compound & case & method & remark & ⁷¹Ga QCC (C_Q) [MHz] \\
\hline
non-crystalline InGaZnO4 formed by cooling at 3 kelvin per picosecond & Ga atom (bonded to 5 O; to 4 O without the defect; 2.34 Å from the defect) at interstitial H (charge +1; as a hydroxyl; nearest metals Ga at 2.3 Å, Ga at 2.4 Å, In at 2.6 Å, Ga at 3.0 Å and Ga at 3.0 Å) & LAK on r2SCAN geometries & such values missed their lab check; a learned potential made the glass & 21.6 \\